Calculated properties

formula, space group, system, theory, remark, result
CoN, F4̄3m, -, hybrid DFT (HSE06), without LO-TO splitting, top zone-centre optical mode 674 cm-1
Ag₃AuSeTe, R3, +0.8% biaxial strain in the (0001) plane, DFT (r2SCAN), -, frequency of the lowest Γ-point optical mode (negative values denote imaginary frequencies) 41.34 cm-1
CuHfMoTi, F4̄3m, -, DFT (PBEsol), -, DOS near E_F (about ±0.2 eV) 0.751 states/eV per atom; avg. Fermi velocity v_F 3.773 10⁵ m/s; VRH shear modulus G 61.97 GPa; modulus of elasticity (Hill average) 165.0 GPa; elastic constant C11 225.6 GPa; elastic constant C12 132.1 GPa
TiW2CN2, P3m1, -, r²SCAN+rVV10, "doubtful: the cells may be in different spin or electronic states, so their differences needn't come from the stated change", DOS near E_F (about ±0.2 eV) 0.357 states/eV per atom
Ag₂AlCu, P4/mmm, -, vdW-DF-cx, -, theoretical energy gap 0.00 eV
Cd3HgSe2Te2, P3m1, -, AM05, -, ΔE_f -0.41 eV per atom
Sc2GaAlN4, P4/mmm, +2.4% biaxial strain in the (001) plane, DFT (PBEsol), -, ΔE vs. the undeformed cell 13.98 meV per atom; average in-plane stress (σ_xx + σ_yy)/2 (tensile > 0) 8.928 GPa
Al2PSb, R3m, at 4 GPa, DFT (PBEsol), -, "frequency of the lowest Γ-point optical mode (negative values denote imaginary frequencies) 34.00 cm-1; mean phonon thermal conductivity κ_ph at a temperature of 300 K 13.68 W m-1 K-1; κ_L (⊥ c, 300 K) 17.26 W m-1 K-1; average lattice thermal conductivity of the isotopically pure crystal at 300 K 13.79 W m-1 K-1"